crystal	symmetry	case	functional	remark	result
Si (silicon)	Fd3̄m, #227	V_Si at the vacancy-type Frank partial dislocation, Burgers vector 1/3⟨111⟩, line along ⟨110⟩, fault plane (111), core structure: 5/7 ring, with every atom fourfold, one defect per 15.4 Å of line	HSE06 on r²SCAN geometries	the same calculation in r2SCAN missed its lab check; may include the metastable core's own relaxation	binding energy to the dislocation (positive if they attract, Fermi level 0.17 eV above the valence band) 3.17 eV; binding energy to the dislocation (positive if they attract, Fermi level 0.92 eV above the valence band) 2.90 eV
GaN (gallium nitride)	P6₃mc, #186	N-site As at a full basal ⟨a⟩ screw dislocation, Burgers vector 1/3⟨11-20⟩, line along ⟨11-20⟩, core structure: shuffle set, in the middle of a six-membered ring, one defect per 12.7 Å of line	HSE06 on r²SCAN geometries	the same calculation in r2SCAN missed its lab check in Si	binding energy to the dislocation (positive if they attract, Fermi level 0.16 eV above the valence band) 3.33 eV; binding energy to the dislocation (positive if they attract, Fermi level 2.98 eV above the valence band) 1.35 eV
SiC	F-43m	interstitial H at the Si core of the 30° Shockley partial, Burgers vector 1/6⟨112⟩, line along ⟨110⟩, glide plane (111), core structure: glide set, with its core atoms paired along the line, one defect per 12.3 Å of line	HSE06 on r²SCAN geometries	the same calculation in r2SCAN missed its lab check in Si	binding energy to the dislocation (positive if they attract, charge +1) 1.42 eV
Au (gold)	Fm3̄m, #225	Au-site Bi impurity at the 60° dislocation (b = 1/2⟨110⟩), Burgers vector b = 1/2⟨110⟩, ξ = ⟨110⟩, glide on (111), linear defect density of 1 per 8.7 Å	r²SCAN on PBEsol geometries	this method missed its lab check in other metals	binding energy to the dislocation (positive if they attract) 0.42 eV
Ge (germanium)	Fd3̄m, #227	Cu_Ge at the 90° Shockley partial, Burgers vector 1/6⟨112⟩, line along ⟨110⟩, glide plane (111), core structure: glide set, with the single-period reconstruction, one defect per 16.1 Å of line	DFT (r2SCAN)	this method missed its lab check in Si; the clean core has a lower form, which was corrected for	binding energy to the dislocation (positive if they attract, Fermi level 0.02 eV above the valence band) 1.04 eV; binding energy to the dislocation (positive if they attract, Fermi level 0.25 eV above the valence band) 1.08 eV
C (carbon)	Fd3̄m, #227	Si_C at the 30° Shockley partial, Burgers vector 1/6⟨112⟩, line along ⟨110⟩, glide plane (111), core structure: glide set, with its core atoms paired along the line, one defect per 10.1 Å of line	HSE06 on r²SCAN geometries	the same calculation in r2SCAN missed its lab check in Si	binding energy to the dislocation (positive if they attract, charge 0) 1.78 eV
InP (indium phosphide)	F4̄3m, #216	Fe_In substitutional defect at a 90° Shockley partial with In core, Burgers vector 1/6⟨112⟩, line along ⟨110⟩, glide plane (111), core structure: glide set, with the double-period reconstruction, one defect per 16.7 Å of line	DFT (r2SCAN)	this method missed its lab check in Si	binding energy to the dislocation (positive if they attract, charge 0) 0.21 eV
GaAs	F-43m	Te on As's site at the perfect screw dislocation, Burgers vector 1/2⟨110⟩, line along ⟨110⟩, core structure: glide set, reconstructed with a double period, one defect per 16.0 Å of line	DFT (r2SCAN)	this method missed its lab check in Si	binding energy to the dislocation (positive if they attract, charge +1) 0.35 eV
Rh	Fm-3m	S on Rh's site at the 1/2⟨110⟩ edge dislocation, Burgers vector 1/2⟨110⟩, line along ⟨112⟩, glide plane (111), one defect per 9.3 Å of line	DFT-PBEsol	the same calculation in r2SCAN missed its lab check in other metals	binding energy to the dislocation (positive if they attract) 1.00 eV
AlAs	F-43m	As on Al's site at the Al core of the perfect 60° dislocation, Burgers vector 1/2⟨110⟩, line along ⟨110⟩, glide plane (111), core structure: glide set, with a 5/7 ring and a single period, one defect per 16.1 Å of line	DFT (r2SCAN)	this method missed its lab check in Si	binding energy to the dislocation (positive if they attract, Fermi level at mid-gap, charge 0 at the core and +1 in the bulk) 3.04 eV; binding energy to the dislocation (positive if they attract, charge 0) 3.00 eV
BAs (boron arsenide)	F4̄3m, #216	Au_B substitutional defect at a 90° Shockley partial with B core, Burgers vector 1/6⟨112⟩, line along ⟨110⟩, glide plane (111), core structure: glide set, with the double-period reconstruction, one defect per 13.5 Å of line	dielectric-dependent r²SCAN hybrid on r²SCAN geometries	the same calculation in r2SCAN missed its lab check in Si	binding energy to the dislocation (positive if they attract, Fermi level at mid-gap, charge 0 at the core and -1 in the bulk) 2.05 eV
AlN (aluminum nitride)	P6₃mc, #186	N_i at the threading screw dislocation (b = c), screw dislocation, b = [0001], line parallel to b, lowest-energy core configuration found, 1 defect per 10.0 Å of dislocation length	dielectric-dependent r²SCAN hybrid on r²SCAN geometries	the same calculation in r2SCAN missed its lab check in Si	binding energy to the dislocation (positive if they attract, charge -1) 5.05 eV
GaSb (gallium antimonide)	F4̄3m, #216	Si_Sb at the Ga core of the 90° Shockley partial dislocation, Burgers vector 1/6⟨112⟩, line along ⟨110⟩, glide plane (111), core structure: glide set, with the double-period reconstruction, one defect per 17.3 Å of line	dielectric-dependent r²SCAN hybrid on r²SCAN geometries	the same calculation in r2SCAN missed its lab check in Si; only the best place tried, as it's hardly bound or is repelled; includes the potential of a charged line, which depends on the cell; an electronic state is unsure	binding energy to the dislocation (positive if they attract, charge -1) -0.22 eV